Simulation summary

formula; space group; system; theory; remark; result
tetragonal AIS; -; Cu at the Ag position (Cu(Ag)), 1 out of 8; DFT-r2SCAN; -; substitution energy -0.11 eV
hexagonal AsHfPTi; P-6m2; Na at the Hf position (Na(Hf)), 1 out of 8; optB88-vdW; -; electronic DOS in a window of about ±0.4 eV centered on the Fermi energy 0.432 states/eV per atom
orthorhombic CoFe6MnNi16; Cmmm; -; DFT-r2SCAN; -; "electronic DOS in a window of about ±0.4 eV centered on the Fermi energy 0.658 states/eV per atom; degree of spin polarisation around E_F -58.00 %; max. atomic spin moment m_s 3.528 μ_B; ΔH_mix relative to MnFe3Ni8 (Fmmm) and CoFe3Ni8 (Fmmm) 1.899 meV per atom"
tetragonal Mn3Ti2W; P4/mmm; neutral W-on-Mn antisite defect (W(Mn)) (8-fold site), periodic cell with 24 atoms; DFT-r2SCAN; -; "electronic DOS in a window of about ±0.4 eV centered on the Fermi energy 0.550 states/eV per atom; degree of spin polarisation around E_F -33.02 %; M_tot per cell 3.632 μ_B; max. atomic spin moment m_s 2.041 μ_B"
trigonal BaIrO6Sc; P312; neutral interstitial Li (Li(i)), supercell size: 27 atoms, reference: pure elements; DFT (LDA); doubtful: it includes the strain energy of another functional's geometry; ΔE_f -3.24 eV
orthorhombic Cd4Nb5Ta; Cmmm; -; DFT-PBEsol; -; E_f 0.11 eV/atom
monoclinic GePb2Si7; Cm; -; DFT-r2SCAN; -; E_f 0.21 eV/atom
hexagonal MoRu5; P-6m2; Ni at the Ru position (Ni(Ru)) (site 4 of 6), 10% Ni doping; BEEF-vdW; -; electronic DOS in a window of about ±0.4 eV centered on the Fermi energy 1.034 states/eV per atom
tetragonal CrNbPt6; P4/mmm; neutral interstitial H (H(i)), supercell size: 32 atoms, reference: pure elements; SevenNet-0 (machine-learned potential); -; ΔE_f 0.53 eV
monoclinic Ag6Au3In2; C2/m; -; DFT-HSE06; -; calculated VBM–CBM gap 0.00 eV
orthorhombic Mo6Nb5Ti; Immm; neutral vacancy on the Nb sublattice (V(Nb)) (site 2 of 3), periodic cell with 24 atoms; DFT-r2SCAN; -; "average outward breathing displacement of the defect's nearest neighbours -0.046 Å; maximum host-atom displacement 0.051 Å"
tetragonal AlAsIn2Sb2(100); I-4m2; 4.4 Å slab; PBEsol+D3(BJ); -; electron affinity 3.73 eV
tetragonal CoCrV4(110); P4/mmm; 8.2 Å slab; DFT-PBEsol; -; electronic DOS in a window of about ±0.2 eV centered on the Fermi energy 1.246 states/eV per atom
tetragonal Rh4Ru; I4/m; -; SevenNet-0 (machine-learned potential); -; "Hill shear modulus 46.18 GPa; Hill-averaged Young's modulus 130.3 GPa; elastic constant C11 292.0 GPa; elastic constant C12 212.1 GPa; elastic constant C13 227.3 GPa; elastic constant C33 281.6 GPa"
Pb2SnSTe2; P3m1; -; DFT-PBEsol; doubtful: the gap is so narrow that the bands may be inverted; orientationally averaged effective hole mass (harmonic average) 0.080 m₀
MgZr; P4/nmm; (001) surface, 9.5 Å film; DFT-r2SCAN; -; work function 3.38 eV
monoclinic Ni6Sc2Si(100); C2/m; 8.3 Å slab; DFT-r2SCAN; -; work function 4.00 eV
TmRe2; P63/mmc; Mn substituting for Re (6-fold site), 1 in 24; DFT-PBEsol; -; "a-axis lattice constant 5.320 Å; unit cell dimension c 8.630 Å; average nearest-neighbor distance at the 6-coordinate dopant site 2.639 Å; relative change in volume per atom -0.655 %"
trigonal ILaTl; P-3m1; 2D form, 2 ML; rVV10; -; valence band maximum below the vacuum level 4.16 eV
dolomite-type B2CaO6Sn; -; -; WC; -; calculated VBM–CBM gap 3.99 eV
AlB2-type zirconium boride; -; Co at the Zr position (Co(Zr)), 1 out of 8; DFT (LDA); -; substitution energy 4.84 eV
orthorhombic AlAsGaSb(010); Pmc21; 21.6 Å slab; DFT-HSE06; -; γ_surf 0.49 J m⁻²
monoclinic IrNi5(110); C2/m; 12.8 Å slab; DFT-HSE06; -; calculated VBM–CBM gap 0.00 eV
tetragonal silver metaborate; I-42d; -; SevenNet-l3i5 (machine-learned potential); -; bulk elastic modulus 207 GPa